{"formula": "InPt2Dy", "sg": "#194", "case": "(10-11)-oriented surface", "xc": "GGA-PBEsol", "work function [eV]": 3.43}
{"formula": "SnBeK2Te4", "sg": "#121", "case": "(110)-oriented surface", "xc": "r2SCAN+rVV10", "ionization energy [eV]": 3.24}